Calculated properties

* TiZrCS (P$\bar{3}$m1): DFT (r2SCAN) absorption of a small sphere in water (400 to 700 nm) 20 μm²/μm³, absorption of a small sphere in water (700 to 1350 nm) 6.3 μm²/μm³
* NaTi$_{2}$O$_{6}$As (C2/c): DFT (r2SCAN) nearest neighbours (Ti–O) 1.76 Å, nearest neighbours (As–O) 1.79 Å, nearest neighbours (Na–O) 2.31 Å